TcWNa2O6 (space group P21/c, no. 14); r2SCAN+rVV10; maximum local magnetic moment 1.47 μ_B; saturation magnetization 0.00 T; FM stabilisation energy against the most favourable competing order -164 meV per magnetic atom
Gd2Cs3O5 (space group Pm, no. 6); r2SCAN meta-GGA; cell volume per atom 20.2 A^3/atom
CdBiKO4 (space group P21/m, no. 11); r2SCAN+rVV10; magnetic moment per atom 0.00 μB per atom
CrLiSe2 (space group R-3m, no. 166); r2SCAN meta-GGA; mass per unit volume 4.85 g/cm^3; E_coh 3.63 eV/atom
elpasolite AlNaRb2F6 (space group Fm-3m, no. 225); HSE06 hybrid DFT; theoretical E_g 9.46 eV
Li2GeO3 (space group Cmc21, no. 36), ion: Li, by: vacancy, directions: 1; r2SCAN (on a learned potential's structures, which DFT didn't relax again where its forces were small, with any size correction from that potential's own relaxations); Li vacancy migration barrier 0.32 eV
YAsS (space group P4/nmm, no. 129); DFT (PBE); formation energy per atom -1.57 eV/atom
CsFeC2O6 (space group R-3, no. 148); HSE06 hybrid DFT; cell volume per atom 14.2 A^3/atom